* gas-phase reaction SiCl3(CH2CH2CH3) + Si(OCH3)(OSiH3)3 → Si(OSiH3)3(OSiCl2(CH2CH2CH3)) + CH3Cl, second reactant: a molecular model of a methoxy group; surface modeled: silica: ωB97X-D3(BJ) activation entropy at 298 K and 1 bar (from separated reactants, singlet path) -236.8 J/(mol K), zero-point contribution to the activation enthalpy (from separated reactants, singlet path) 0.0 kJ/mol
* reaction 6 MoOCl3(g) → Mo(s) + 4 MoOCl4(g) + MoO2Cl2(g): rev-vdW-DF2 (remark: this method missed its lab check, putting depositions too far uphill) electronic reaction energy -1.16 eV, reaction free energy with each gas at 1 bar (200 °C) 0.78 eV, reaction free energy with each gas at 1 bar (300 °C) 1.17 eV, reaction free energy with each gas at 1 bar (400 °C) 1.56 eV
* Si40C44H60 model of a-SiC:H at 42 at% H, reaction Si-CH3 + HF → Si-F + CH4 of one molecule with one Si-CH3 bond, at one 1.88 Å bond picked as typical, with the attacked Si bonded to 1 H and 3 C, and the leaving C to 3 H and 1 Si at angles of 109°, 111° and 115° to the bond, in the product: r²SCAN+rVV10 (remark: the glass is a bond-switching model) Bader charge of the attacked Si 2.88 e, Bader charge of the molecule's F -0.87 e
* AlMe2(OiPr) adsorbed on bare Co(0001), coverage 0.68 per nm², reacted: split into AlC4H10O (on Co) and CH3 (on Co), 1 Al-C bond opened: rev-vdW-DF2 (remark: the same calculation in r2SCAN+rVV10 missed its lab check; counts from the monomer, though the vapour can be largely dimers; other products may be lower) reactive adsorption energy from the gas (negative if exothermic) -2.01 eV
* gaseous In(acac), name: (acetylacetonato)indium: ωB97M-V//ωB97X-D3(BJ) change in the cation's energy on relaxing from the neutral's geometry -0.59 eV
* gas-phase dissociation AlMe2(OMe)⁺ → AlMe2⁺ + OCH3: ωB97M-V//ωB97X-D3(BJ) (remark: not checked against measurements) dissociation energy at 0 K 1.98 eV
* the reaction cyclo[C(CH)CHCHCHCH]* → cyclo[C(C)CHCHCHCH]* + H* on Ru(0001): optB88-vdW//rev-vdW-DF2 (remark: the same calculation in rev-vdW-DF2 missed its lab check) activation barrier from the adsorbed reactant 0.42 eV
* zirconium(III) nitride (Fm-3m), glide on (110) with slip vector 1/2[1-10], in-plane biaxial strain of +2% (positive = tensile): LDA on r²SCAN geometries (remark: not checked against measurements) unstable stacking fault energy (relaxed only along the normal) 1502 mJ/m²
* wurtzite-type Al0.67Sc0.33N with lutetium substituted on 12.5% of the cation sites, 0 GPa, one Al26Sc16Lu6N48 quasirandom supercell, lowest of the unconstrained ferroelectric switching paths found, 48 formula units: r²SCAN (remark: not checked against measurements) switching barrier 54.0 meV per formula unit
* TiCu2P (I41/amd), r2SCAN-relaxed structure: HSE06 + Boltzmann transport with a constant mean free path (remark: not checked against measurements) transverse orbital magnetoresistance Δρ/ρ (averaged over three axes, with field times mean free path at 100 T nm) 3.9 %, transverse orbital magnetoresistance Δρ/ρ (averaged over three axes, with field times mean free path at 1000 T nm) 92 %, longitudinal orbital magnetoresistance Δρ/ρ (averaged over three axes, with field times mean free path at 100 T nm) 1.2 %, longitudinal orbital magnetoresistance Δρ/ρ (averaged over three axes, with field times mean free path at 1000 T nm) 22 %
* B1-phase AlN with Ca occupying 25% and Ti occupying 25% of cation sites, 0 GPa, Al24Ca12Ti12N48 quasirandom supercell, single configuration: r²SCAN+rVV10 mean Bader charge of Al 2.50 e, mean Bader charge of Ti 2.06 e, mean Bader charge of Ca 1.40 e, mean Bader charge of N -2.12 e
* Al(CH3CH(CH2)CH3)3 adsorbed on Al-terminated θ-CuAl2(001) precovered with 21.9 Cu per nm², 1.83 nm² cell: rev-vdW-DF2 (remark: this method missed its lab check on clean surfaces; the layer has a lower arrangement that the search missed; the layer is metastable) adsorption energy (negative if bound) -2.22 eV
* layered hexagonal (held flat) AlN with Lu on 41.7% of the cation sites, stress-free, one quasi-random Al28Lu20N48 cell: GGA-PBEsol (remark: not checked against measurements) energy relative to the wurtzite phase 97.3 meV per formula unit
* AlMe3 adsorbed on the bare rhenium (0001) surface, 0.95 intact molecules per nm²: r²SCAN+rVV10 (remark: this method missed its lab check; counts from the monomer, though the vapour can be largely dimers) adsorption energy (negative if bound) -2.19 eV
* bilayer of α-In2Se3 (fourfold side down) in AbBcA CbBaC stacking, stacking order: bottom → top, anions: uppercase: optB86b-vdW (remark: not checked against measurements; rough, as the gap is nearly or fully closed; a layer's own planes slip at some shifts, so it may keep its form only by symmetry; sensitive to the choice of valence shells) energy relative to AbBcA BaAcB stacking -1.24 meV per unit cell, interlayer spacing between the facing atomic planes 2.970 Å
* Si(GeH3)(OH)2-GeH3 + HOCl reaction in water (Si–Ge bond oxidation, cluster model of SiGe), multistep oxidation in 1 M etchant with 3 extra explicit solvent waters: LC-ωPBE-D3(BJ)/SMD//B3LYP-D4 (remark: this method missed its lab check; in ωB97M-V/SMD it lies below a neighboring minimum, so is no barrier from that side) Gibbs energy of the first transition state relative to the separated reactants (Si-O forms and H transfer, 25 °C) 66.9 kJ/mol